compound & theory & remark & standard ΔG at 25 °C [kJ/mol] \\
\hline
aqueous conversion of [Cu(OH)(H2O)5]²⁺ (octahedral, triplet) to [Cu(OH)(H2O)5]²⁺ (octahedral, singlet) & LC-ωPBE-D3(BJ)/SMD//B3LYP-D4 with no outer waters & not checked against measurements; a ligand is largely a radical, so the oxidation state is only formal & 62.2 \\